When La3O2Se2 (C2/m, #12) is calculated with r²SCAN, the average La Bader charge is 1.84 e, the average O Bader charge is -1.38 e and the average Se Bader charge is -1.38 e.
We ran r²SCAN on Ca2Pd6Sn (C2/m, #12) and found that its average Ca Bader charge is 1.41 e, its average Pd Bader charge is -0.55 e and its average Sn Bader charge is 0.48 e.
We ran r²SCAN on Y2RhPt3Ga4 (P-4m2, #115) and found that its average Y Bader charge is 1.86 e, its average Rh Bader charge is -0.72 e, its average Pt Bader charge is -1.54 e and its average Ga Bader charge is 0.41 e.
We ran r²SCAN on La2TiCo16 (R3m, #160) and found that its average La Bader charge is 1.39 e, its average Ti Bader charge is 1.37 e and its average Co Bader charge is -0.26 e.
When ordered Cu2In0.5Ga0.5 (F-43m, #216) is calculated with r²SCAN, the average Cu Bader charge is -0.18 e, the average In Bader charge is 0.50 e and the average Ga Bader charge is 0.21 e.
We ran r2SCAN+rVV10 on Sr2Bi (I4/mmm, #139) and found that its average Sr Bader charge is 1.21 e and its average Bi Bader charge is -2.09 e.
When CrFe2Ir9 (P4/mmm, #123) is calculated with r²SCAN, the average Cr Bader charge is 1.16 e, the average Fe Bader charge is 0.90 e and the average Ir Bader charge is -0.33 e.
We ran r²SCAN on Y3NbO7 (P-1, #2) and found that its average Y Bader charge is 2.25 e, its average Nb Bader charge is 2.90 e and its average O Bader charge is -1.38 e.
When NiRhRuO6 (P-31c, #163) is calculated with r2SCAN+U, the average Ni Bader charge is 1.44 e, the average Rh Bader charge is 1.76 e, the average Ru Bader charge is 2.08 e and the average O Bader charge is -0.88 e.
When Rb2AgLuF6 (I4/m, #87) is calculated with r²SCAN, the average Rb Bader charge is 0.91 e, the average Ag Bader charge is 0.79 e, the average Lu Bader charge is 2.31 e and the average F Bader charge is -0.82 e.
When K6HBr3Cl2 (C2/m, #12) is calculated with r2SCAN+rVV10, the average K Bader charge is 0.83 e, the average H Bader charge is -0.79 e, the average Br Bader charge is -0.83 e and the average Cl Bader charge is -0.85 e.
We ran r²SCAN on KTl2F8 (C2/m, #12) and found that its average K Bader charge is 0.92 e, its average Tl Bader charge is 1.99 e and its average F Bader charge is -0.61 e.
When BaPdZnIn (R3m, #160) is calculated with r²SCAN, the average Ba Bader charge is 1.23 e, the average Pd Bader charge is -0.97 e, the average Zn Bader charge is -0.02 e and the average In Bader charge is -0.24 e.
We ran r2SCAN+rVV10 on Na2LiFeN2 (Ibam, #72) and found that its average Na Bader charge is 0.62 e, its average Li Bader charge is 0.85 e, its average Fe Bader charge is 1.12 e and its average N Bader charge is -1.60 e.
We ran r²SCAN on Nb5As3 (Pnma, #62) and found that its average Nb Bader charge is 0.83 e and its average As Bader charge is -1.38 e.
When Rb2Th(SH)2S2 (C2/m, #12) is calculated with r2SCAN+rVV10, the average Rb Bader charge is 0.82 e, the average Th Bader charge is 2.39 e, the average H Bader charge is -0.04 e and the average S Bader charge is -0.99 e.
We ran r2SCAN+rVV10 on K5OBrCl2 (Immm, #71) and found that its average K Bader charge is 0.82 e, its average O Bader charge is -1.51 e, its average Br Bader charge is -0.86 e and its average Cl Bader charge is -0.86 e.
When AgMgBr3 (P-31m, #162) is calculated with r2SCAN+rVV10, the average Ag Bader charge is 0.45 e, the average Mg Bader charge is 1.71 e and the average Br Bader charge is -0.72 e.
When Nb6CoAl (Pm-3, #200) is calculated with r²SCAN, the average Nb Bader charge is 0.23 e, the average Co Bader charge is -1.09 e and the average Al Bader charge is -0.26 e.
When BiRu2O7 (I212121) is calculated with r²SCAN, the average Bi Bader charge is 2.24 e, the average Ru Bader charge is 2.16 e and the average O Bader charge is -0.94 e.
When ordered Zr0.5Ti0.5Mn (P4/mmm, #123) is calculated with r²SCAN, the average Zr Bader charge is 0.95 e, the average Ti Bader charge is 0.96 e and the average Mn Bader charge is -0.95 e.
When C12H10Li2N4O10 (P2_1/m, #11) is calculated with r2SCAN+rVV10, the average Li Bader charge is 0.91 e, the average C Bader charge is 0.96 e, the average O Bader charge is -1.27 e, the average N Bader charge is -1.29 e and the average H Bader charge is 0.44 e.
When Nb5Ru6In (P2/m, #10) is calculated with r²SCAN, the average Nb Bader charge is 1.19 e, the average Ru Bader charge is -1.05 e and the average In Bader charge is 0.34 e.
When Nb2PdGa (P4/mmm, #123) is calculated with r²SCAN, the average Nb Bader charge is 0.68 e, the average Pd Bader charge is -1.05 e and the average Ga Bader charge is -0.30 e.
We ran r²SCAN on Ti7As4 (C2/m, #12) and found that its average Ti Bader charge is 1.06 e and its average As Bader charge is -1.85 e.
When MnFe3 (P-6m2) is calculated with r²SCAN, the average Mn Bader charge is 0.13 e and the average Fe Bader charge is -0.04 e.
When C2H6Te2 (C2/c, #15) is calculated with r2SCAN+rVV10, the average C Bader charge is -0.36 e, the average H Bader charge is 0.05 e and the average Te Bader charge is 0.21 e.
We ran r2SCAN+rVV10 on FrLuCuS3 (Cmcm) and found that its average Fr Bader charge is 0.83 e, its average Lu Bader charge is 1.97 e, its average Cu Bader charge is 0.60 e and its average S Bader charge is -1.13 e.
We ran r²SCAN on Ti3Nb2B6 (Cmmm, #65) and found that its average Ti Bader charge is 1.45 e, its average Nb Bader charge is 0.93 e and its average B Bader charge is -1.03 e.
When Ir2VAl (P4/mmm, #123) is calculated with r²SCAN, the average Ir Bader charge is -1.76 e, the average V Bader charge is 1.27 e and the average Al Bader charge is 2.24 e.
When Ca5Al4 (C2/m) is calculated with r²SCAN, the average Ca Bader charge is 1.29 e and the average Al Bader charge is -1.62 e.
We ran r²SCAN on Ba2Ga5Ge3 (Ibam) and found that its average Ba Bader charge is 1.26 e, its average Ga Bader charge is -0.11 e and its average Ge Bader charge is -0.67 e.